{"formula": "Pd2Si", "sg": "P-62m", "case": "Ti migration by the vacancy mechanism, on Pd's site, paired with a vacancy of Pd", "xc": "RPBE on r²SCAN geometries", "remark": "not checked against measurements", "solute–vacancy binding energy (positive = attractive) [eV]": 0.06}
{"formula": "Ge on Ta's site in amorphous Cu50Ta50", "case": "mean over sites", "xc": "r²SCAN", "remark": "a learned potential made the glass", "atoms-in-molecules (AIM) charge on Ge [e]": -0.72, "Ge Bader volume [Å³]": 17.5, "μ(Ge) [μB]": 0, "dNN of Ge [Å]": 2.49}
{"formula": "gaseous SnH3(hmds)", "case": "name: (bis(trimethylsilyl)amido)trihydridotin", "xc": "binary-encounter-Bethe (BEB) theory on Hartree-Fock orbitals with an ωB97M-V threshold", "remark": "not checked against measurements", "ionization rate constant Kiz for Maxwellian electrons at Te = 2 eV [m³/s]": 6.3e-16, "ionization rate constant Kiz for Maxwellian electrons at Te = 3 eV [m³/s]": 5.4e-15, "ionization rate constant Kiz for Maxwellian electrons at Te = 5 eV [m³/s]": 3.7e-14, "ionization rate constant Kiz for Maxwellian electrons at Te = 10 eV [m³/s]": 2e-13}
{"formula": "5-atom iron cluster on the (111) surface of iridium", "case": "no reaction with the surface", "xc": "r²SCAN+rVV10", "remark": "this method missed its lab check", "energy change on going from the flat-lying to the heaped or upright form [eV]": 0.99}
{"formula": "K substituting for Au at the Σ7 (321)[-111] symmetric tilt grain boundary in fcc Au", "case": "1 K/(0.32 nm² GB), tension ⊥ GB, T = 0 K, fixed lateral cell, 44-site bicrystal, min. width 5.1 Å, GB–GB distance 12 Å, ε vs. clean bicrystal length, tension > 0", "xc": "r²SCAN", "remark": "not fully relaxed; a rearranged structure's, as it has already given way in part", "tensile stress at 22.5% strain [GPa]": 4.3, "tensile stress at 24% strain [GPa]": 4.7}
{"formula": "zircon-type HfSiO4", "case": "vacancy–Ti defect pair (VO–TiHf), charge +1, spin 1/2, about Cs symmetry, nucleus: O with 1 Si at 1.62 Å, 1 Ti at 2.02 Å and 1 Hf at 2.20 Å, 2.02 Å from the atom with the most spin", "xc": "PBEsol on HSE06 geometries", "remark": "the sign means little, as η is near 1", "nuclear quadrupole coupling constant of ¹⁷O [MHz]": -2.37}
{"formula": "amorphous indium gallium oxide with an atomic In:Ga ratio of 1:1", "case": "In atom (bonded to 6 O and 1 H; to 6 O without the defect; 2.02 Å from the defect) at interstitial H (charge -1; as H on metal; nearest metals Ga at 1.5 Å, In at 2.0 Å, In at 2.8 Å, Ga at 3.1 Å and In at 3.5 Å)", "xc": "r²SCAN", "remark": "such values missed their lab check, which had only other elements; a learned potential made the glass; usually not the lowest form at this charge", "¹¹⁵In quadrupole coupling C_Q (eQV_zz/h) [MHz]": 195, "quadrupole asymmetry parameter η": 0.84}
{"formula": "ZnS", "sg": "F-43m", "case": "substitutional Mg on the Zn site at a perfect screw dislocation, Burgers vector 1/2⟨110⟩, line along ⟨110⟩, core structure: shuffle set, in the middle of a six-membered ring, one defect per 15.2 Å of line", "xc": "HSE06 on r²SCAN geometries", "remark": "the same calculation in r2SCAN missed its lab check in Si", "Eb to the dislocation (Eb > 0 attractive), EF − E_VBM = 0.13 eV [eV]": 0.31, "Eb to the dislocation (Eb > 0 attractive), EF − E_VBM = 3.19 eV [eV]": 0.31}